Simulation summary

A C atom (bonded to 3 H and Si; one of 3 alike) of intact adsorbed SiMe3(OMe) on pristine TiN(100) (at a coverage of 0.86/nm²) was studied in r2SCAN ΔSCF on r2SCAN+rVV10 geometries (remark: not checked against measurements), where its initial-state part of the C 1s shift (relative to C bonded to 3 H and Si in gaseous SiMe3(OMe), after adding the adsorbate-free surface's work function) equals 0.76 eV.